First-principles data

Fe3RuGa12 in Amm2 by r2SCAN+rVV10 => atomic volume 15.9 A^3/atom